Computed values

According to PBE0-D3(BJ), the gas-phase reaction CoI3 → CoI2 + I (remark: a ground state's spin is unsure; spin-orbit coupling is treated only roughly) has a BDE at 298 K of 90.9 kJ/mol and a ΔS_rxn at 298 K and 1 bar of 103 J/(mol K).
According to PBE0-D3(BJ), the gas-phase reaction Ti(iPr)Cl3 → TiCl3 + iPr has a BDE at 298 K of 187.3 kJ/mol and a ΔS_rxn at 298 K and 1 bar of 181 J/(mol K).
According to PBE0-D3(BJ), the gas-phase reaction TaCl2(NH2)3 → TaCl(NH2)3 + Cl has a BDE at 298 K of 409.9 kJ/mol and a ΔS_rxn at 298 K and 1 bar of 155 J/(mol K).
At the ωB97M(2)//PBE0-D3(BJ) level, the gas-phase reaction Pt(C2H4)(CO)3 → Pt(CO)3 + C2H4 (remark: not checked against measurements) shows a BDE at 298 K of 39.0 kJ/mol.